First-principles data

DFT-r2SCAN run on Pb7MnSn8Te16 (Cm) finished: bulk modulus B = 32 GPa
r2SCAN+rVV10 run on monoclinic GaAlO3 finished: bulk modulus B = 196 GPa
r2SCAN+rVV10 run on NiSn3 (P63/m, No. 176) finished: bulk modulus B = 70 GPa
DFT-r2SCAN run on Zr4MoZn3 (Im-3m, No. 229) finished: bulk modulus B = 124 GPa
DFT-r2SCAN run on TiGa3 (Pm-3m, No. 221) finished: bulk modulus B = 105 GPa
DFT-r2SCAN run on ZnBeSi2N4 (I-4, No. 82) finished: bulk modulus B = 224 GPa
DFT-r2SCAN run on SrZn2N2 (P-3m1, No. 164) finished: bulk modulus B = 122 GPa
r2SCAN+rVV10 run on Sr19In8N7 (Fm-3m) finished: bulk modulus B = 42 GPa